DFT results

| compound | theory | remark | work of separation [J/m^2] |
|---|---|---|---|
| P63/mmc Be(10-11) on P-4m2 InGaP2(100) [zincblende (110)], fit 3 | r2SCAN+rVV10 | this method failed a lab check: work of separation | 1.47 |
| hexagonal Nd(0001)/hexagonal ZnO(0001)A | r2SCAN+rVV10 | this method failed a lab check: work of separation | 2.99 |